DFT results

According to r2SCAN meta-GGA, 119Sn Mössbauer spectroscopy of In₅Ga₅Sn (space group #187) has a Sn Mössbauer shift δ (w.r.t. CaSnO₃ or SnO₂) of 2.68 mm/s, a Mössbauer quadrupole splitting of tin of -0.18 mm/s, an electric field gradient V_zz at Sn of 2.18 ×10²¹ V/m² and a Sn quadrupolar asymmetry parameter η_Q of 0.00.
According to r2SCAN meta-GGA, the 119Sn Mössbauer spectrum of Ca2In6Sn (space group P-3m1) has a Sn Mössbauer shift δ (w.r.t. CaSnO₃ or SnO₂) of 2.24 mm/s, a Mössbauer quadrupole splitting of tin of 0.49 mm/s, an electric field gradient V_zz at Sn of -5.93 ×10²¹ V/m² and a Sn quadrupolar asymmetry parameter η_Q of 0.00.